## tetragonal BaNbNiAs$_2$ (barium niobium nickel arsenide) (space group I$\bar{4}$m2, #119), neutral arsenic monovacancy, 25-atom host supercell, chemical potentials taken from the elemental phases
MACE-MPA-0 (machine-learned potential) results
formation energy: 2.80 eV

## tetragonal intermetallic La$_2$Au$_3$Zn$_4$Ga (space group P$\bar{4}$m2, #115), neutral gold-on-lanthanum antisite defect, 30-atom host supercell, chemical potentials taken from the elemental phases
MACE-MPA-0 (machine-learned potential) results
formation energy: 2.88 eV

## MgCdSSe (space group Pm), neutral Cd vacancy (next to 1 S and 3 Se), 32-atom cell, from the pure elements
MS-PBEl results
remark: doubtful: it includes the strain energy of another functional's geometry
formation energy: 3.27 eV

## rhombohedral intermetallic MnCo$_2$Al$_4$ (space group R$\bar{3}$m, #166), neutral aluminum monovacancy (10-fold site), 42-atom host supercell, chemical potentials taken from the elemental phases
DFT-PBEsol results
formation energy: 2.97 eV

## tetragonal Hf$_2$TiTaN (hafnium titanium tantalum nitride) (space group P4/mmm, #123), neutral hafnium monovacancy, 40-atom host supercell, chemical potentials taken from the elemental phases
DFT-PBEsol results
formation energy: 4.21 eV

## tetragonal Nb$_2$FeB$_2$ (niobium iron boride) (space group P4/mbm, #127), neutral iron monovacancy, 30-atom host supercell, chemical potentials taken from the elemental phases
PET-OMat-S (machine-learned potential) results
formation energy: 1.97 eV

## Mg2Cd4S3Se3 (space group P3m1), neutral Se vacancy (next to 3 Cd and 1 Mg), 48-atom cell, from the pure elements
PET-OMAD-S (machine-learned potential) results
formation energy: 2.75 eV

## monoclinic Ga$_3$AlP$_2$As$_2$ (space group Pm, #6), neutral lithium interstitial defect, 32-atom host supercell, chemical potentials taken from the elemental phases
hybrid DFT (HSE06) results
remark: doubtful: it includes the strain energy of another functional's geometry
formation energy: 0.86 eV

## NbWTi2O8 (space group Cmm2), neutral O vacancy (site 4 of 4), 24-atom cell, from the pure elements
DFT-PBEsol results
formation energy: 5.49 eV

## trigonal HfTaSSe$_3$ (space group P3m1, #156), neutral tantalum self-interstitial, 24-atom host supercell, chemical potentials taken from the elemental phases
rVV10 results
formation energy: 0.57 eV

## trigonal Hf$_5$VC$_2$N$_4$ (space group P3m1, #156), neutral carbon monovacancy (next to 3 Hf and 3 V), 48-atom host supercell, chemical potentials taken from the elemental phases
DFT-PBEsol results
formation energy: 0.97 eV

## tetragonal intermetallic MgNbPt$_2$ (space group P4/mmm, #123), neutral hydrogen interstitial defect, 32-atom host supercell, chemical potentials taken from the elemental phases
DFT-PBEsol results
formation energy: 0.12 eV

## rhombohedral yttrium orthoscandate (space group R$\bar{3}$, #148), neutral scandium monovacancy, 40-atom host supercell, chemical potentials taken from the elemental phases
DFT-PBEsol results
formation energy: 13.78 eV

## cubic intermetallic Nb$_3$W$_5$ (space group Im$\bar{3}$m, #229), neutral tungsten-on-niobium antisite defect, W-rich limit, 32-atom supercell
r²SCAN+D3(BJ) results
formation energy: -0.22 eV

## tetragonal ZrGe$_5$N$_8$ (space group I$\bar{4}$, #82), neutral germanium monovacancy (site 2 of 2), 28-atom host supercell, chemical potentials taken from the elemental phases
r²SCAN+D3(BJ) results
remark: doubtful: it includes the strain energy of another functional's geometry
formation energy: 6.39 eV

## WMoS2Te2 (space group P-3m1), neutral Te vacancy (site 2 of 2), 48-atom cell, from the pure elements
hybrid DFT (HSE06) results
remark: doubtful: it includes the strain energy of another functional's geometry
formation energy: 1.92 eV

## tetragonal intermetallic Au$_4$Ag$_3$Al (space group P4/mmm, #123), neutral silver monovacancy (site 1 of 2), 32-atom host supercell, chemical potentials taken from the elemental phases
DFT (r2SCAN) results
formation energy: 0.87 eV

## rhombohedral In$_7$P$_2$As$_4$Sb (space group R3m, #160), neutral antimony-on-arsenic antisite defect (site 3 of 4), 42-atom host supercell, chemical potentials taken from the elemental phases
DFT-PBEsol results
remark: doubtful: it relaxed to a cell whose proportions differ from the given one's by over 8%
formation energy: 0.40 eV

## rhombohedral KBa$_2$TlI$_6$ (potassium barium thallium iodide) (space group R3, #146), neutral iodine monovacancy (site 1 of 2), 30-atom host supercell, chemical potentials taken from the elemental phases
DFT (r2SCAN) results
formation energy: 3.70 eV

## trigonal BaZnS$_2$O$_8$ (space group P$\bar{3}$, #147), neutral oxygen monovacancy (4-fold site), 36-atom host supercell, chemical potentials taken from the elemental phases
hybrid DFT (HSE06) results
formation energy: 3.09 eV

## monoclinic TaNbGe$_4$ (tantalum niobium germanide) (space group C2/m, #12), neutral germanium monovacancy (next to 5 Ge, 3 Nb and 2 Ta), 48-atom host supercell, chemical potentials taken from the elemental phases
PET-OMat-S (machine-learned potential) results
formation energy: 2.13 eV

## orthorhombic intermetallic RuRhAl$_{12}$ (space group Amm2, #38), neutral aluminum monovacancy (next to 9 Al, 1 Rh and 1 Ru), 28-atom host supercell, chemical potentials taken from the elemental phases
hybrid DFT (HSE06) results
remark: doubtful: it includes the strain energy of another functional's geometry
formation energy: 0.62 eV

## tetragonal intermetallic MgSc$_2$Zn (space group P4/mmm, #123), neutral scandium-on-magnesium antisite defect, 32-atom host supercell, chemical potentials taken from the elemental phases
r²SCAN+D3(BJ) results
formation energy: 0.69 eV

## orthorhombic intermetallic HfPd$_6$Zn$_5$ (space group Cmmm, #65), neutral zinc-on-palladium antisite defect (next to 2 Hf, 4 Pd and 6 Zn), 36-atom host supercell, chemical potentials taken from the elemental phases
hybrid DFT (HSE06) results
remark: doubtful: it includes the strain energy of another functional's geometry
formation energy: 1.86 eV

## La2CuAl3 (space group P63/mmc), neutral Al interstitial, 36-atom cell, from the pure elements
SG4 results
remark: doubtful: it includes the strain energy of another functional's geometry
formation energy: 1.33 eV

## inverse perovskite Ba$_3$SiO, neutral copper interstitial defect, 40-atom host supercell, chemical potentials taken from the elemental phases
vdW-DF-C09 results
remark: doubtful: it includes the strain energy of another functional's geometry
formation energy: 0.91 eV

## monoclinic intermetallic CaPdIn$_4$ (space group P2$_1$/m, #11), neutral indium monovacancy (next to 3 Ca, 6 In and 3 Pd), 24-atom host supercell, chemical potentials taken from the elemental phases
r²SCAN+SOC results
remark: doubtful: it includes the strain energy of another functional's geometry
formation energy: 1.59 eV

## trigonal TaNb$_2$SiC$_4$ (space group P3m1, #156), neutral tantalum-on-silicon antisite defect, 32-atom host supercell, chemical potentials taken from the elemental phases
DFT-PBEsol results
formation energy: -0.19 eV

## tetragonal Sc$_3$ZrSb$_2$ (scandium zirconium antimonide) (space group P$\bar{4}$m2, #115), neutral scandium-on-zirconium antisite defect, 24-atom host supercell, chemical potentials taken from the elemental phases
DFT-PBEsol results
formation energy: -0.25 eV

## cubic intermetallic YZrMo$_4$ (space group F$\bar{4}$3m, #216), neutral yttrium-on-zirconium antisite defect, 24-atom host supercell, chemical potentials taken from the elemental phases
hybrid DFT (HSE06) results
remark: doubtful: it includes the strain energy of another functional's geometry
formation energy: 0.95 eV

## monoclinic Ga$_3$Al$_5$N$_7$As (space group Cm, #8), neutral lithium interstitial defect, 32-atom host supercell, chemical potentials taken from the elemental phases
BLYP results
remark: doubtful: it includes the strain energy of another functional's geometry
formation energy: 1.98 eV

## Zn4SSe3 (space group Cm), neutral S-on-Se antisite (site 2 of 3), 32-atom cell, from the pure elements
r²SCAN+rVV10 results
formation energy: -0.38 eV